Ca$_2$Br$_3$Cl in Pm (+2.4% strain along the [001] axis, no transverse cell relaxation) was studied in r2SCAN meta-GGA, where its hole mass (harmonic mean over directions) equals 1.695 m_e, its energy relative to the unstrained cell equals 1.705 meV/atom and its uniaxial stress, positive in tension equals 0.846 GPa.
Zn$_7$S$_5$Se$_2$ in I$\bar{4}$m2 (shear strain of +1.12% between the [001] and [100] directions) was studied in DFT (PBEsol), where its hole mass (harmonic mean over directions) equals 0.346 m_e, its energy relative to the unstrained cell equals 0.360 meV/atom and its shear stress equals 0.508 GPa.
Within DFT (PBEsol), bismite (bismuth trioxide) (+3% equibiaxial strain in (010), other strain components zero) is found to have a hole mass (harmonic mean over directions) of 1.251 m_e, an energy relative to the unstrained cell of 14.23 meV/atom and a mean in-plane stress, positive in tension of 4.641 GPa.
α-chromic oxide was studied in DFT (PBE) (remark: doubtful), where its hole mass (harmonic mean over directions) equals 2.882 m_e.
rutile-type calcium bromide in P4$_2$/mnm (-2% [110] uniaxial strain) was studied in rSCAN, where its hole mass (harmonic mean over directions) equals 1.562 m_e.
Within DFT (PBEsol), HfPtS$_4$ in P2/m (+0.8% equibiaxial strain in (001)) is found to have a hole mass (harmonic mean over directions) of 0.554 m_e.
SnGeO$_4$ in P$\bar{4}$2$_1$m was studied in LAK, where its hole mass (harmonic mean over directions) equals 1.508 m_e.
Within DFT (PBE), chalcopyrite copper aluminum sulfide (+1.5% [100] uniaxial strain) is found to have a hole mass (harmonic mean over directions) of 0.731 m_e, an energy relative to the unstrained cell of 0.765 meV/atom and a uniaxial stress, positive in tension of 0.915 GPa. As measured, unstrained CuAlS2 (I-42d) has a hole mass of 1.1 m_e (single crystal, heavy holes, topmost valence band V1, from exciton translation mass 1.0-1.3, exciton reflectivity analysis).
magnesium cobaltite in Pmmn was studied in DFT (PBE) (remark: doubtful), where its hole mass (harmonic mean over directions) equals 3.330 m_e.
Within DFT (PBE), LaLuAl2O6 in I-42m (-1.5% biaxial strain in the (001) plane) is found to have a hole mass (harmonic mean over directions) of 0.956 m_e, an energy relative to the unstrained cell of 5.023 meV/atom and a mean in-plane stress, positive in tension of -4.952 GPa.
Within PW91, ScIn3O6 in Cm is found to have a hole mass (harmonic mean over directions) of 2.463 m_e.
MgHg$_3$Zn$_4$S$_8$ in Pm (+1.5% [100] uniaxial strain) was studied in DFT-LDA, where its hole mass (harmonic mean over directions) equals 0.261 m_e.
Within r2SCAN meta-GGA, PbCdSSe in P3m1 (-0.5% uniaxial strain along [11-20]) is found to have a hole mass (harmonic mean over directions) of 0.533 m_e, an energy relative to the unstrained cell of 0.145 meV/atom and a uniaxial stress, positive in tension of -0.284 GPa.
Within DFT-LDA, Hf$_3$ZrS$_8$ in I$\bar{4}$2m is found to have a hole mass (harmonic mean over directions) of 0.376 m_e.
CaAl$_2$HfO$_6$ in P4/mmm was studied in DFT (PBEsol) (remark: doubtful), where its hole mass (harmonic mean over directions) equals 0.802 m_e.
Within r2SCAN meta-GGA, aluminium niobate in Pbcn (-1.2% equibiaxial strain in (001)) (remark: doubtful) is found to have a hole mass (harmonic mean over directions) of 1.491 m_e.
Within DFT (PBE), cubic perovskite CaHfO3 in Pm-3m (remark: doubtful) is found to have a hole mass (harmonic mean over directions) of 1.306 m_e.
Within PBE+D3(BJ), SnGeSi$_2$O$_8$ in C2 (+0.8% [100] uniaxial strain) is found to have a hole mass (harmonic mean over directions) of 2.700 m_e.
Within r²SCAN+D4, PbFCl-type bismuthyl bromide is found to have a hole mass (harmonic mean over directions) of 0.994 m_e.
Zr$_2$TiGeO$_8$ in Cm (10 GPa) was studied in r2SCAN meta-GGA (remark: doubtful), where its hole mass (harmonic mean over directions) equals 6.856 m_e.
Within GFN1-xTB (tight binding), GeC$_4$Si$_3$ in P3m1 (5 GPa) is found to have a hole mass (harmonic mean over directions) of 0.957 m_e.
CdHg2Zn2S5 in Imm2 (-1.5% biaxial strain in the (010) plane) was studied in PBE+D3(BJ), where its hole mass (harmonic mean over directions) equals 0.248 m_e.
ScIn$_2$GaO$_6$ in R3 was studied in r²SCAN+D3(BJ), where its hole mass (harmonic mean over directions) equals 1.988 m_e, its shear modulus (Hill average) equals 78.28 GPa, its Young's modulus (Hill average) equals 206.9 GPa, its elastic constant C11 equals 329.5 GPa and its elastic constant C12 equals 166.8 GPa.
HfGeSi$_2$O$_8$ in Imm2 (-2% equibiaxial strain in (001)) was studied in AM05, where its hole mass (harmonic mean over directions) equals 1.489 m_e.
TiSn$_2$S$_6$ in P$\bar{3}$m1 (+0.8% equibiaxial strain in (0001)) was studied in PBE+D3(BJ), where its hole mass (harmonic mean over directions) equals 0.868 m_e, its energy relative to the unstrained cell equals 1.214 meV/atom and its mean in-plane stress, positive in tension equals 1.224 GPa.
A sheet of WMoO$_6$ (uniaxially strained in-plane by +2%, normal to a shortest lattice vector) was studied in DFT (PBE), where its hole mass (harmonic mean over directions) equals 1.296 m_e, its energy relative to the unstrained cell equals 2.254 meV/atom and its uniaxial stress, positive in tension equals 2.228 N/m.
HfZr3O8 in Pm (+2.4% biaxial strain in the (001) plane, other dimensions held) was studied in DFT (PBE), where its hole mass (harmonic mean over directions) equals 2.481 m_e.
Be$_2$InN$_2$Cl in P$\bar{6}$m2 was studied in DFT (PBEsol) (remark: doubtful), where its hole mass (harmonic mean over directions) equals 0.854 m_e.
Within r2SCAN meta-GGA, HfZrGe$_2$O$_8$ in C2/m (cell parameters taken from HfZrTi$_2$O$_8$) is found to have a hole mass (harmonic mean over directions) of 1.135 m_e.
Zn2SnSiO6 in R3 was studied in DFT (PBE) (remark: doubtful), where its hole mass (harmonic mean over directions) equals 2.103 m_e.
NaLiBi$_2$O$_6$ in R3 was studied in WC (remark: doubtful), where its hole mass (harmonic mean over directions) equals 4.814 m_e.
Within r2SCAN meta-GGA, CaGa$_2$HfO$_6$ in R$\bar{3}$ (3 GPa) (remark: doubtful) is found to have a hole mass (harmonic mean over directions) of 2.294 m_e.